Sn2NiF6 (space group Cmce, No. 64)
functional: PBE+U
ΔE_f: -2.40 eV/atom

Ag2CuInS4 (space group I-42m, No. 121)
functional: r2SCAN
ΔE_f: -0.32 eV/atom

TiWIrCu (space group Pm, No. 6)
functional: PBEsol
ΔE_f: -0.15 eV/atom

Ag3HfH7 (space group Fmm2, No. 42)
functional: PBEsol
ΔE_f: 0.05 eV/atom

Sc2CrNi9 (space group P4/mmm, No. 123)
functional: PBEsol
ΔE_f: -0.28 eV/atom

Na5HCl4 (space group I4/mmm, No. 139)
functional: AM05
remark: doubtful: it includes the strain energy of another functional's geometry
ΔE_f: -1.42 eV/atom

HfZrNi2Au2Al2 (space group P3m1, No. 156)
functional: SCAN
ΔE_f: -0.80 eV/atom

ordered Mg0.5Zn0.5O (space group P3m1, No. 156)
functional: SevenNet-0 (machine-learned potential)
ΔE_f: -2.07 eV/atom